Computed values

A Ni(Bi) center in dreyerite (BiVO4) (site fraction 1/8) was studied in RS-DDH (remark: doubtful), where its calculated maximum bandgap in the neighbourhood of the Fermi energy equals 1.524 eV.